First-principles data

Pd6Sb2Si (P-62m, #189) by r2SCAN → spectral bandwidth of optical hyperbolicity 0.00 eV, CIELAB chroma C*_ab 8, CIELAB lightness 82, CIELAB a* -2, b* 8, smallest eigenvalue of the plasma frequency tensor 4.18 eV
NiP (Fm-3m), (210) surface, no spin by r2SCAN (remark: perhaps lowered by a distortion) → E_surf 0.4 J/m^2
ErRu2Si2 (I4/mmm) by r2SCAN (remark: 4f moments left out) → magnetization M 0.0 Bohr magnetons per atom
Rb2Se3Th (C2/m, #12) by HSE06 → calculated VBM–CBM gap 3.4 eV
Hf8C3N2 (C2/m) by r2SCAN → magnetization M 0.0 Bohr magnetons per atom
As3Ho4 (C2/m, #12) by a learned potential, on a structure that the potential relaxed and DFT didn't → volume of the MLFF-optimized structure without DFT optimization 25.83 Å³ per atom, ΔE_f with both energy and relaxation from an ML potential instead of DFT -1.386 eV per atom, machine-learned force field energy above the hull of competing phases (MLFF-optimised geometry, not optimised by DFT) 89 meV per atom
KNaP6 (P1) by r2SCAN → magnetization M 0.0 Bohr magnetons per atom
AuCs9O (Cmmm, #65), wavelength: 633, thickness: 10 by r²SCAN, for the best-conducting or the mean polarisation → lowest plasmon energy for the electric field along the most conductive direction or averaged over directions 2.05 eV